Simulation summary

Formula, Symmetry, System, Method, Result
KLi2F3, #71, "biaxial ε∥ = +0.8%, (010) plane", PET-MAD-S 1.6 (machine-learned potential), min. optical phonon freq. at Γ (imag. as negative) 129.8 1/cm
LiLa2AuO2Te2, #115, -, HISS, min. optical phonon freq. at Γ (imag. as negative) 36.07 1/cm
Rb3AuBr2, #71, -, SG4, min. optical phonon freq. at Γ (imag. as negative) 34.43 1/cm
Rb2In2PbSn, #99, -, MACE-MPA-0 (machine-learned potential), min. optical phonon freq. at Γ (imag. as negative) 41.36 1/cm
tetradymite Bi2Te2S, -, -1% [11-20] uniaxial strain, LDA, min. optical phonon freq. at Γ (imag. as negative) 43.10 1/cm
KCoTe2, #160, lattice fixed to that of KCoSe2, PBEsol, min. optical phonon freq. at Γ (imag. as negative) 140.3 1/cm
CsRbLi2Te2, #99, -, PET-OMat-S (machine-learned potential), "min. optical phonon freq. at Γ (imag. as negative) 51.59 1/cm; lattice thermal conductivity (κxx + κyy + κzz)/3 at 300 K 0.911 W m-1 K-1; κL (⊥ c, 300 K) 1.129 W m-1 K-1; lattice thermal conductivity parallel to c (300 K) 0.475 W m-1 K-1; orientation-averaged phonon thermal conductivity at 300 K for isotopically pure material 0.920 W m-1 K-1"
InGaAsSb, #25, -, LDA, min. optical phonon freq. at Γ (imag. as negative) 33.43 1/cm